DFT results

formula & symmetry & lab value & theory & remark & formation energy [eV/atom] \\
\hline
hexagonal InTi$_{5}$ & P-62m, #189 & - & LDA & doubtful: it includes the strain energy of another functional's geometry & -0.1 \\
orthorhombic V$_{3}$B$_{4}$ & Immm, #71 & formation enthalpy = -486.6 kJ/mol (298 K) & PBEsol & - & -0.9 \\
tetragonal Sc$_{4}$CNO$_{2}$ & I4/mmm, #139 & - & HSE06 & doubtful: it includes the strain energy of another functional's geometry & -2.4 \\
rhombohedral V$_{2}$HfC$_{2}$ & R-3m, #166 & - & HSE06 & - & -0.7 \\
trigonal Mg$_{2}$CaP$_{2}$O$_{8}$ & P-3, #147 & - & WC & - & -2.8 \\
orthorhombic AuTi$_{2}$B$_{2}$ & Cmmm, #65 & - & PBEsol & - & -0.8 \\
orthorhombic In$_{3}$B$_{2}$P$_{3}$As$_{2}$ & Imm2, #44 & - & r²SCAN & - & 0.0 \\
ordered Ba$_{0.5}$Sr$_{0.5}$PdP & P$\bar{3}$m1 & - & PBEsol & - & -1.0 \\
AuAsSe & Cm & - & MS2 & doubtful: it includes the strain energy of another functional's geometry & 0.1 \\
tetragonal CuAuZr & I4mm, #107 & - & SevenNet-0 (machine-learned potential) & - & -0.4 \\
trigonal Mg$_{2}$STe & P3m1, #156 & - & PBEsol+D3 & - & -1.1 \\
hexagonal Ni$_{6}$ZrSi$_{4}$ & P-6m2, #187 & - & r²SCAN & - & -0.7 \\